Calculated properties

crystal	symmetry	case	theory	remark	result
vacancy-compensated Ca-doped Pca2₁ Hf0.75Zr0.25O2, Ca on 6.25% of cation sites and vacancies on 3.12% of O sites	-	0 GPa, Hf23Zr7Ca2O62 quasirandom supercell, single configuration	r2SCAN+rVV10	-	effective coordination of Ca atoms 5.9; mean bond distance of Ca to its bonded neighbours 2.305 Å; effective coordination of Hf atoms 6.6; mean bond distance of Hf to its bonded neighbours 2.127 Å; effective coordination of Zr atoms 6.4; mean bond distance of Zr to its bonded neighbours 2.131 Å
HfSiO4 (hafnium(IV) silicate)	I41/amd	lead substitutional on silicon	DFT (r2SCAN)	this charge state isn't settled	r_min(Pb–O), charge state q = -1 2.05 Å; distance of the Pb atom from the lattice site, charge -1 0.59 Å; r_min(Pb–O), charge state q = -2 2.14 Å; distance of the Pb atom from the lattice site, charge -2 0.62 Å
HfZrO4 (hafnium zirconate)	Pc	fluorine–titanium complex (F_O–Ti_Hf), polar orthorhombic phase, Hf and Zr in alternate (001) planes, charge -1, spin 1, on the O site with 2 Hf and 1 Zr at a mean 2.11 Å, about C1 symmetry, nucleus: Ti with 6 O at 2.16 to 2.40 Å and 1 F at 2.19 Å, part of the defect and with the most spin	hybrid DFT (HSE06)	transition-metal guests' couplings missed their lab check; the orbital term is left out, and may be large	⁴⁷Ti anisotropic hyperfine coupling b (A∥ = a + 2b) -2.40 MHz
GaN (gallium mononitride)	P63mc	H interstitial at a threading edge dislocation, Burgers vector 1/3⟨11-20⟩, line along [0001], glide plane (1-100), core structure: 8 ring, one defect per 10.4 Å of line	dielectric-dependent r2SCAN hybrid on r2SCAN geometries	the same calculation in r2SCAN missed its lab check in Si; the clean core has a lower form, which was corrected for; the core shifts or is rebuilt, so it depends on the defects' spacing	binding energy to the dislocation in charge state +1 (positive = attractive) 2.59 eV
NiSi2 (nickel disilicide)	Fm-3m	germanium substitutional on silicon, rich limits from the elemental reference phases or the onset of spontaneous vacancy formation, neglecting secondary compound phases	optB86b-vdW on r2SCAN geometries	not checked against measurements	solution energy of Ge under Ni-rich conditions, relative to bulk Ge -0.09 eV; solution energy of Ge under Si-rich conditions, relative to bulk Ge 0.40 eV
2H-WS2 (P63/mmc) with Tc on 4.17% of the W sites (7.7×10²⁰ cm⁻³)	-	bulk layered crystal, periodic array of neutral dopants, at the undoped r2SCAN+rVV10 lattice, site symmetry mm2, no spin-orbit coupling	r2SCAN on r2SCAN+rVV10 geometries	not checked against measurements; another form is close in energy, and other methods may prefer it	energy shift of the top of the valence band on doping, with the cores of the host atoms lined up -0.049 eV; fraction of spectral weight preserved at the valence band edge 93 %; Tc-projected weight of the valence-band edge 5.3 %; E_v(minority spin) − E_v(majority spin) 0.048 eV
isolated W atom on Pt(111) precovered with 1/4 monolayer of N	-	-	RPBE	the same calculation in r2SCAN+rVV10 missed its lab check on metal adatoms; the adatom is metastable, as it's lower once it enters or rearranges the surface; the added element's arrangement is assumed	ΔE_ads from the free atom (negative = exothermic) -6.335 eV
bilayer of WSiGeN4 (N-Si-N-W-N-Ge-N from the bottom) on WSiGeN4 (N-Ge-N-W-N-Si-N from the bottom) sliding from AbBcBbA BaAcAaB to AbBcBbA CbBaBbC stacking	-	stacking order: bottom → top, anions: uppercase	optB86b-vdW	not checked against measurements	lattice const. (fixed to the 1L value) 2.957 Å; peak interlayer shear stress (out of AbBcBbA BaAcAaB stacking) 1328 MPa
tetragonal (P42/nmc) HfO2 with Ga on 9.38% of the cation sites and V on 9.38% of the cation sites	-	stress-free, one quasi-random Hf26Ga3V3O64 cell	DFT (LDA)	not checked against measurements; the tetragonal cell is distorted, and is tetragonal only on average	shortest lattice parameter of the pseudocubic cell 4.968 Å; intermediate edge length of the pseudocubic cell 4.984 Å; longest pseudocubic lattice parameter 5.176 Å
amorphous In-Ga-Zn oxide (In:Ga:Zn = 3:2:1)	-	H atom (of a hydroxyl; nearest O at 0.990 and 1.90 Å; its O has Ga at 1.95 Å (which has 4 O), In at 2.20 Å (5 O), In at 2.35 Å (6 O)) at interstitial H (charge +1; as a hydroxyl; nearest metals Ga at 2.4 Å, In at 2.5 Å, In at 2.8 Å, In at 2.9 Å and In at 3.0 Å)	HSE06 on r2SCAN geometries	such values missed their lab check, which had only other elements; a learned potential made the glass	C_Q(²H) 0.226 MHz; quadrupole asymmetry parameter η 0.06
oxygen vacancy (V_O) close to the interface of SnO(001) with amorphous Al2O3	-	1.7 Å into the amorphous Al2O3 from interface 1, total charge +1, reaction: H in the O vacancy → the vacancy + H on a nearby anion	HSE06+D3(BJ)	one path at one site in one model; the products have a lower arrangement; not checked against measurements	reverse energy barrier 0.51 eV; energy of the final state relative to the initial state 1.71 eV
molybdenite (moly disulfide)	P63/mmc	nitrogen–rhenium complex (N_S–Re_Mo), 2H polytype, at the measured lattice, charge 0, Cs symmetry, local vibrational mode: the highest of 4	DFT-PBEsol	-	ω_harm 579 cm-1
the gas-phase ligand exchange Mo(CH2CHCH2)4 + SiH2Cl2 → Mo(CH2CHCH2)3Cl + SiH2ClCH2CHCH2	-	-	transition-state theory with Eckart tunneling on ωB97M-V//ωB97X-D3(BJ)	not checked against measurements; part of the path wasn't followed, so the barrier may be higher	decadic logarithm of the reaction rate constant in cm³ per molecule per second at 100 °C in the high-pressure limit -30.6; decadic logarithm of the reaction rate constant in cm³ per molecule per second at 200 °C in the high-pressure limit -27.2; decadic logarithm of the reaction rate constant in cm³ per molecule per second at 300 °C in the high-pressure limit -25.0; decadic logarithm of the reaction rate constant in cm³ per molecule per second at 400 °C in the high-pressure limit -23.4
non-crystalline In–Ga–Zn oxide with [In]:[Ga]:[Zn] = 1:2:1	-	O atom (bonded to 3 In and 1 Ga; 3.51 Å from the defect) at an O vacancy with one H 3.5 Å away (charge -1; as H on metal; the missing O was bonded to 1 In and 2 Ga; the metals nearest to the vacant site are In at 1.5 Å, Ga at 1.7 Å, In at 2.6 Å, Ga at 2.9 Å and Ga at 3.2 Å)	DFT (r2SCAN)	such values missed their lab check; a learned potential made the glass; metals trap two of the electrons, and in HSE06 such forms are almost never as stable as charge +1	NQCC C_Q for ¹⁷O -2.87 MHz; quadrupole asymmetry parameter η 0.76
monoclinic hafnium(IV) oxide	-	lanthanum–yttrium complex (La_Hf–Y_Hf), charge -1, spin 1/2, about C1 symmetry, nucleus: Hf with 7 O at 2.04 to 2.22 Å, 3.0 Å from the atom with the most spin	DD-PBE0 on HSE06 geometries	this charge is never the stable one	local spin population from Voronoi analysis -0.005 electrons
bare Ta(110)	-	surface Ta atom (bonded to H and 10 Ta, and to Si of the adsorbate; level with the adsorbate-free surface's top heavy atom; one of 3 alike) beside reacted SiH4 (split into SiH (on Ta) and 3 × H (on Ta)), coverage 0.81 per nm²	r2SCAN+rVV10	other products may be lower	bond length d(Ta-H) 2.01 Å; shortest Ta–Ta bond length 2.75 Å; maximum bond distance r_max(Ta–Ta) 3.56 Å; bond length between surface Ta and adsorbate Si 2.53 Å
SrZrO3 perovskite (2 Nb_Zr + 1 Sr vacancy per 8 f.u.)	-	zero-stress geometry in P1, lowest-energy atomic arrangement found, axes chosen so that a_pc ≤ b_pc ≤ c_pc	PBEsol on r2SCAN+rVV10 geometries	this method missed its lab check	high-frequency dielectric constant along a 4.87; clamped-ion permittivity along the b axis 4.85; high-frequency relative permittivity parallel to the c axis 4.92
HfF4(100)	-	reaction Hf* + 4 F* + 2 NH3(g) → Hf vacancy + HfF2(NH2)2(g) + 2 HF(g) at a top Hf atom (originally bonded to 6 F), 1.52 nm² cell	RPBE//r2SCAN+rVV10	r2SCAN+rVV10 missed its lab check on which materials etch	energy change of the overall reaction per etched atom 3.21 eV
Zn_4 on Ru(0001) with 1 ML of H in fcc hollows	-	lowest total energy among the structures sampled, no cluster-surface reaction	RPBE	the same calculation in r2SCAN+rVV10 missed its lab check; a larger cell may hold a lower, longer shape	per-atom energy with the bulk metal as zero 0.46 eV; average energy per atom needed to remove all atoms of the cluster from the surface to vacuum as free atoms 0.29 eV; energy to split into supported clusters of 2 and 2 atoms 0.39 eV
gas-phase abstraction Si(CH3)3(N(CH3)2) + F → Si(CH2)(CH3)2(N(CH3)2) + HF	-	-	ωB97X-D3(BJ)	-	ΔS_rxn at 298 K and 1 bar 22.7 J/(mol K); ΔZPVE from reactants to products -11.3 kJ mol⁻¹
beta-Ga2O3	C2/m	N on O's site next to a vacancy of Ga, on the Ga site with 4 O neighbours at a mean 1.84 Å and the O site with 3 Ga neighbours at a mean 1.87 Å, net spin 1 μB at charge -1 and 0 μB at charge -2, in a metastable form at charge -2	DD-r2SCAN + one-dimensional multiphonon theory with HSE06 coupling	one charge is never the lowest (negative U); such values missed their lab check badly, and real capture can be far faster	σ_n(T = 300 K) for direct multiphonon capture of an electron at a defect of charge -1 8.3e-19 cm²
amorphous Al2O3 on an amorphous InGaZnO4 substrate	-	O atom (bonded to 1 Ga at 1.91 Å, 1 Sn at 2.03 Å and 1 In at 2.14 Å; bonded to the added Sn; 1.5 Å into the amorphous InGaZnO4 from the interface) at Sn on Ga's site with added F (charge 0; 2.8 Å into the amorphous InGaZnO4 from the interface) in a stack	hybrid DFT (HSE06)	one small model of the interface; includes a wider rearrangement of the stack	net charge on O from ground-state IAO population analysis -0.84 e
non-crystalline In-Zn oxide of metal composition In:Zn = 1:1	-	O atom (bonded to 2 In and 2 Zn; 3.34 Å from the defect) at an O vacancy holding one H (charge +1; as H on metal; the missing O was bonded to 1 In and 2 Zn; nearest metals Zn at 1.8 Å, In at 2.1 Å, Zn at 2.4 Å, Zn at 3.4 Å and Zn at 3.5 Å)	DFT (r2SCAN)	such values missed their lab check; a learned potential made the glass; the structure isn't a minimum in HSE06	NQCC C_Q for ¹⁷O 2.81 MHz; quadrupole asymmetry parameter η 0.72
Ni interstitial in a-La2Si2O7	-	charge state +3, averaged over the lowest-energy site in each cell	DFT (r2SCAN)	this method missed its lab check; a learned potential made the glass	nearest-neighbour distance from Ni 1.81 Å